Q: What does PBEsol+D3(BJ) give for BrCsFI (I4/mmm, #139) (remark: doubtful: it includes the strain energy of another functional's geometry)?
A: The mixing enthalpy with respect to P4/mmm CsI2F and P4/mmm CsBr2F is -9.487 meV per atom.